First-principles data

crystal  space group  case  method  remark  bulk modulus [GPa]
Ti4VN4  I4/m  -  PET-OMat-S (machine-learned potential)  -  236
In6N2P3As  P3m1  -  MACE-MPA-0 (machine-learned potential)  -  69
CaTa7O9  P4/mmm, no. 123  -  MACE-MPA-0 (machine-learned potential)  -  198
Al7P3As3Sb  Imm2, no. 44  -  PET-OMAD-S (machine-learned potential)  -  71
Mo2NiCuAl4  Amm2, no. 38  -  EAM (force field)  doubtful: it relaxed to a cell whose proportions differ from the given one's by over 8%  77
MgLu2SiSe6  R-3, no. 148  -  SevenNet-l3i5 (machine-learned potential)  -  49
ordered Hf0.5Zr0.5O2  Cmmm, no. 65  -  PBEsol  -  220
Li2HfBr6  P-31m, no. 162  -  r2SCAN+D3(BJ)  -  16
Sc4InSnC2  P-6m2, no. 187  on the lattice of Ti4InSnC2  PBEsol  -  208
Nb2Ge  I4/mcm  -  PET-MAD-S 1.6 (machine-learned potential)  -  161
MnLi2SiTe4  I-42m, no. 121  on the lattice of MgLi2SiTe4  PET-OMat-S (machine-learned potential)  -  25
CaMg2S3  C2/m  -  PBEsol  -  71
Cu5Rh7  P3m1, no. 156  -  PET-OMat-S (machine-learned potential)  -  192
Cs3SO4F  I4/mcm, no. 140  -  PBEsol  -  28
Cd4SSe3  Pmm2  -  MACE-MPA-0 (machine-learned potential)  -  41
K2HgCl4  C2/m  -  r2SCAN  -  19
SbIn3Se6  P2_1/m, no. 11  -  SevenNet-l3i5+D3(BJ) (machine-learned potential)  -  31
Ba3CaO4  Cmmm  -  rigid-ion Morse (force field)  -  66
MnAg5  Cmmm, no. 65  -  PBEsol  -  117
Hf2MnRh  P4/mmm, no. 123  -  PET-OMat-S (machine-learned potential)  -  173
AgNaTa2O6  Amm2, no. 38  -  PBEsol  -  213
YGaO3  Imma, no. 74  -  SevenNet-0+D3(BJ) (machine-learned potential)  -  174
InAsS  C2/m, no. 12  on the lattice of InSbS  r2SCAN+D3(BJ)  -  9
Mo3Rh4Co  Cmm2, no. 35  -  MACE-MPA-0 (machine-learned potential)  -  232